Computed values

Crystal, Space group, System, Functional, Result
CdGeBr4, C2/m, "sheet, 1 ML", r²SCAN+rVV10, ionization potential 6.67 eV
W3TaMo2Al2, Pmm2, -, r2SCAN, calculated band gap 0.00 eV
BaSrTe2, R-3m, -, PBEsol, hole effective mass (harmonic mean over directions) 0.376 m₀
Cs2TaBrI5, I4mm, "Se substituting for Br, 1 in 4", r2SCAN, a-axis lattice constant 8.214 Å; cell length c 11.48 Å; ⟨dNN⟩ at the dopant site 2.318 Å; volume change per atom 0.172 %